a free-standing (011) film of 8 cation layers cut from monoclinic (P21/c) ZrO2 (with 3 HF taken up on each face per 38 Å² cell) was studied in r²SCAN+rVV10 (remark: not checked against measurements), where its surface excess stress parallel to the cell edge of length 5.13 Å (positive values indicate tension) equals -0.45 N/m, its in-plane surface stress normal to the 5.13 Å lattice vector (positive = tensile) equals 0.41 N/m and its shear surface stress abs(f<sub>12</sub>) (axis 1 along the 5.13 Å lattice vector) equals 0.38 N/m.